At the transition-state theory on HSE06-D3(BJ)//r2SCAN+rVV10 level, the reaction N-AlH2(NMe3)* + NH3 → N-AlH(NH2)(NMe3)* + H2 (co-reactant's ligand exchange; following N-H* + AlH3(NMe3) → N-AlH2(NMe3)* + H2; the grafted Al is bonded to one N and two NH2 of the surface) on AlN(10-10) with every surface Al capped by one NH2 and every surface N by one H (0.93 nm² cell) (remark: r2SCAN+rVV10 missed its lab check on barriers) shows a lg(k/s⁻¹) for passage over the barrier from the adsorbed state at 300 °C of 6.1 and a lg(k/s⁻¹) for passage over the barrier from the adsorbed state at 400 °C of 6.9.
At the r2SCAN with semicore states level, an O atom (bonded to 1 Ga and 3 Zn at 1.93 to 2.06 Å) in amorphous Ga-Zn oxide (Ga:Zn = 1:2) (defect-free, quenched sample 4) (remark: such values missed their lab check; a learned potential made the glass) shows a ¹⁷O quadrupole coupling constant (C_Q) of -1.95 MHz.
According to LAK on r2SCAN geometries, an O atom (bonded to 2 In, 1 Ga and 1 Zn; 3.71 Å from the defect) at interstitial H (charge +1; as a hydroxyl; nearest metals Ga at 2.5 Å, Ga at 2.6 Å, Ga at 2.6 Å, Zn at 2.7 Å and In at 2.8 Å) in a-In–Ga–Zn–O with cation ratio In:Ga:Zn = 2:3:1 (remark: such values missed their lab check; a learned potential made the glass) has a ¹⁷O quadrupole coupling constant (C_Q) of 4.01 MHz.
According to LAK on r2SCAN geometries, an O atom (bonded to 3 Ga; 2.78 Å from the defect) at an O vacancy (charge 0; the missing O was bonded to 3 Ga; nearest metals Ga at 1.4 Å, Ga at 1.8 Å, Ga at 2.2 Å, Ga at 2.8 Å and Ga at 3.0 Å) in a-Ga2O3 (remark: such values missed their lab check; a learned potential made the glass) has a ¹⁷O quadrupole coupling constant (C_Q) of 4.72 MHz.